Calculated properties

crystal, space group, case, functional, remark, result
gallium arsenide (GaAs), No. 216, "(111)[11-2] shear superimposed on a constant hydrostatic tensile stress of 2 GPa, other stress components relaxed, stress and strain relative to the hydrostatic state", r²SCAN, -, strain perpendicular to the slip plane at a shear strain of 1.4% 0.0 %; strain perpendicular to the slip plane at a shear strain of 3.5% 0.0 %; strain perpendicular to the slip plane at a shear strain of 7% 0.1 %; strain perpendicular to the slip plane at a shear strain of 10.5% 0.1 %; strain perpendicular to the slip plane at a shear strain of 14% 0.2 %; strain perpendicular to the slip plane at a shear strain of 17.5% 0.3 %
the reaction Mo(PhEt)2(g) + 1/4 (CH3)3CNH2(g) → Mo(s) + 11/2 CH3CCH(g) + 1/4 CH3CN(g), -, PhEt: ethylbenzene, ωB97M(2) with measured sublimation enthalpies, the same calculation in ωB97M-V missed its lab check, 298 K reaction enthalpy 9.60 eV
"surface reaction HCl(ads) → Cl(ads) + H(ads) on tetragonal MoSi2(112) (Si-terminated, N precoverage 9.7 nm⁻²)", -, lateral cell area: 1.24 nm², optB88-vdW//rev-vdW-DF2, "the same calculation in rev-vdW-DF2 missed its lab check on clean surfaces' barriers; the layer has a lower arrangement that the search missed; the barrier may be too high, as the path starts above the reactants' lowest state; the surface itself rearranges; may include a further rebuilding of the surface", "apparent activation energy relative to the gas-phase reactant 0.11 eV; ΔΔE_TS (covered − clean, each vs. gas phase) 0.16 eV"
perovskite CaTiO3 with 4 Hf for Ti in 8 formula units, -, "one quasi-random cell, stress-free, space group P1", r2SCAN+rVV10, not checked against measurements, effective coordination number (ECoN) of Ti 5.5; largest Ti displacement magnitude u_max from ideal positions 0.14 Å; average Hf bond length 2.063 Å; shortest bond distance involving hafnium 2.037 Å; effective coordination number (ECoN) of Hf 6; largest Hf displacement magnitude u_max from ideal positions 0.02 Å
single Na adatom on freestanding single-layer h-BN with an B-centred tetravacancy (central B and its three neighbours removed), -, at the top of the penetration barrier, r2SCAN+rVV10, -, "absolute out-of-plane displacement from the sheet mid-plane 0.00 Å; electrons lost by Na according to Bader charge analysis 0.83 e; Na magnetic moment (Hirshfeld) 0.05 Bohr magnetons; total spin magnetic moment 1 Bohr magnetons; nearest-neighbour Na–B distance 2.35 Å; deformation energy, E_def, of the 2D sheet 0.42 eV"
amorphous HfO2 with 6.7 OH per nm², -, "reaction HfCl4 → HfCl3* + Cl* at a full inhibitor layer of bis(dimethylamino)dimethylsilane (bound by SiMe2(NMe2)2 + H* → SiC4H12N* + C2H7N; 1.7 per nm²), 1.19 nm² cell", r2SCAN+rVV10, includes a rearrangement of the surface; one patch of a glass that a learned potential made, "dTS(Hf–O), reacting atoms 2.06 Å; smaller reactive Cl-Hf separation at the transition state 2.63 Å; max of the two reacting Cl-Hf distances at the TS 4.37 Å"
beta-Si3N4, No. 176, "Sn incorporated on the Si sublattice, 1×10²⁰ cm⁻³ defects in the -2 charge state, Sn displaced on relaxation into an interstitial–vacancy-like pair, without phonon–carrier scattering", r2SCAN + T-matrix and Boltzmann transport, this method missed its lab check on dopants that give free carriers; the defect's scattering is probably a little low; this method makes the pure crystal's conductivity far too high, average rate of phonon scattering by defects at 2 THz from bond-stiffness changes alone 1.1 ns⁻¹; average rate of phonon scattering by defects at 3 THz from bond-stiffness changes alone 18 ns⁻¹; average rate of phonon scattering by defects at 4 THz from bond-stiffness changes alone 20 ns⁻¹; average rate of phonon scattering by defects at 6 THz from bond-stiffness changes alone 180 ns⁻¹; average rate of phonon scattering by defects at 8 THz from bond-stiffness changes alone 170 ns⁻¹; average rate of phonon scattering by defects at 12 THz from bond-stiffness changes alone 160 ns⁻¹
"C/RuAl(100) (CsCl type, Al termination, 1 adatom/cell)", -, 142 Å² surface supercell, r2SCAN + Boltzmann transport, this method missed its lab check on pure metals; a wider cell would probably scatter more, "degree of diffuse electron scattering, 1 - p (0 when purely specular) 0.231; thickness-normalised excess resistivity Δρ·d for one surface of a thick film 1.93 μΩ cm nm; diffuse scattering cross section per defect 31.0 Å²; Δ(ρt) relative to the clean surface, per defect per nm² 2.58 μΩ cm nm"
amorphous InGaZnO4 of low density (4.75 g/cm³), -, "Ga atom (neighbours O at 1.82, 1.83 and 1.84 Å; H at 1.67 Å; nearest metal Ga at 3.18 Å; 1.67 Å from the defect) at an O vacancy holding one H (charge +1; as H on metal; the missing O was bonded to 2 In and 1 Ga; nearest metals Ga at 1.9 Å, In at 2.1 Å, In at 2.5 Å, Ga at 3.3 Å and In at 3.7 Å)", LAK ΔSCF on r2SCAN geometries, "not checked against measurements; a learned potential made the glass; without the cell's charged background, about 0.2 eV higher per unit of positive charge", "Ga 2p chemical shift in binding energy, referenced to the average of all Ga sites in the defect-free film 0.50 eV"
single Rh adatom on α-cristobalite SiO2(101) with 4.9 Si-H per nm², -, allowing chemical reaction with the surface, r2SCAN+rVV10, "this method missed its lab check; it reacts with the surface, and a lower structure may well be missing", single-atom adsorption strength relative to the gas-phase atom (higher = more strongly bound) 2.63 eV
the reaction Ru(CH2C(CH)CH2)* → Ru* + CH2C(CH)CH2* on Ru(10-11), -, -, RPBE//rev-vdW-DF2, the saddle is mainly another motion than the bond's breaking, "intrinsic activation energy of the surface step, from the adsorbed reactant 0.94 eV"
a-InGaO (In:Ga = 1:1), -, "H atom (neighbours Ga at 1.64 Å (which has 3 O), In at 2.02 Å (5 O); nearest O at 2.52 and 2.60 Å; H at 2.21 Å) at an O vacancy holding two H (charge 0; as two H on metals; the missing O was bonded to 1 In and 2 Ga; nearest metals Ga at 1.9 Å, Ga at 2.0 Å, In at 2.2 Å, In at 3.5 Å and Ga at 3.7 Å)", r²SCAN, "such values missed their lab check, which had only other elements; a learned potential made the glass", NQCC C_Q for ²H 0.081 MHz; asymmetry parameter of the nuclear quadrupole interaction 0.08
Ti(C6H6)2 on Si-terminated C54 TiSi2(111) with 15.4 preadsorbed Si atoms per nm², -, lateral cell area: 1.82 nm², rev-vdW-DF2, the surface itself rearranges; the layer is metastable, net atoms-in-molecules (AIM) charge of the adsorbate 0.60 e; Δφ on adsorption -1.32 eV; highest unscaled harmonic adsorbate frequency ω_max 3128 1/cm
Σ55 (756)[11-2] symmetric tilt grain boundary in fcc Rh, -, -, RPBE, the same calculation in r2SCAN missed its lab check, grain boundary energy 1.098 J/m²
Si2CN4, No. 41, "P incorporated on the N sublattice, lattice site of multiplicity 8 and Wyckoff letter b, bonded to 1 C, bond lengths averaging 1.21 Å", DD-RSH-CAM, this charge state isn't settled, "shortest P–C separation, defect charge -2 1.78 Å; off-centre displacement of the P atom at charge -2 0.49 Å; shortest P–C separation, defect charge -3 1.81 Å; off-centre displacement of the P atom at charge -3 0.49 Å"
extra rhodium atom in organosilicate glass (SiCOH) in which every Si bears one methyl group, -, "net charge +2, mean of per-cell minimum-energy sites", r²SCAN, this method missed its lab check; the glass is a bond-switching model, distance between Rh and the closest atom 1.98 Å